trigonal MgZn<sub>5</sub>O<sub>6</sub> (space group P-3m1, trigonal); WC; mean electron effective mass 0.22 m_e
galena (PbS) (space group Fm-3m, cubic); GW (G0W0 from PBE); computed band gap 0.74 eV; vs experiment: band gap 0.42 eV (NaCl type)